According to r2SCAN, KSbF6 (Fm-3m) has an effective mass of electrons of 1.07 mₑ.

According to mBJ, Rb2Na2Mg3ZnAs4 (No. 42) has an effective mass of electrons of 0.24 mₑ.

According to HSE06, Sc4Al3N7 (R3m) has an effective mass of electrons of 0.40 mₑ.

At the r2SCAN level, Ag2SnSTeSe (Cc) (remark: doubtful: the gap is so narrow that the bands may be inverted) shows an effective mass of electrons of 0.07 mₑ.

According to LDA, Mg2Zn2Se3Te (No. 6) has an effective mass of electrons of 0.12 mₑ.

According to HSE06, Ca2VO3 (C2/m) has an effective mass of electrons of 0.86 mₑ.

According to LDA, ScInGaN3 (No. 156) has an effective mass of electrons of 0.35 mₑ.

According to SCAN, GeSnS3Se (No. 6) (remark: doubtful) has an effective mass of electrons of 0.52 mₑ.

According to HSE06, ordered Cd0.25Mg0.75O (No. 115) has an effective mass of electrons of 0.37 mₑ.

At the PBEsol level, Al4BN5 (No. 160) shows an effective mass of electrons of 0.38 mₑ.

According to MS-B86bl, Cu3VSe3Te (No. 160) has an effective mass of electrons of 1.66 mₑ.

At the HSE06 level, Mg6S2Te3Se (Cm) shows an effective mass of electrons of 0.23 mₑ.

At the r2SCAN level, Y2PdZnO6 (No. 148) shows an effective mass of electrons of 2.19 mₑ.

At the r2SCAN level, CdIn2GeO6 (No. 148) shows an effective mass of electrons of 0.20 mₑ.

According to r2SCAN+rVV10, ZrMn2O6 (P-31m) (remark: not the ground state; doubtful) has an effective mass of electrons of 1.16 mₑ.

At the r2SCAN level, Na2HgBr2Cl2 (Cmmm) shows an effective mass of electrons of 0.41 mₑ.